Simulation summary

## diamond cubic Si (Fd-3m), S on Si's site, charge +1, spin 1/2, about C3v symmetry, nucleus: Si with 4 Si at 2.35 to 2.37 Å, 2.35 Å from the atom with the most spin, mean of 9 alike
r2SCAN on HSE06 geometries results
net spin on the atom (in its Voronoi cell): 0.007 electrons